First-principles data

DFT (r2SCAN) gives HfY₃P₄ [Cmmm] a L* value of 66, a CIELAB a* of -3, a CIE b* of -3 and a C* of 4.